Crystal; Case; Functional; Remark; ²⁹Si HFC Axx (principal value of smallest magnitude) [MHz]; Intermediate-magnitude principal value of the ²⁹Si hyperfine tensor [MHz]; Largest-magnitude principal value of the ²⁹Si hyperfine tensor [MHz]
c-Si; Si(i), charge +1, spin 1/2, about C3v symmetry, nucleus: Si with 4 Si at 2.35 to 2.36 Å, 5.68 Å from the atom with the most spin, mean of 3 alike; HSE06; "this charge is never the stable one; the isotropic part lacks core polarization"; -17.8; -17.9; -18.4